Simulation summary

Zr6AlTe2 in P-62m, no. 189 by DFT (r2SCAN) -> width of the energy range where the principal components of Re ε differ in sign 0.00 eV, mean interband ε″ (800–2500 nm) 39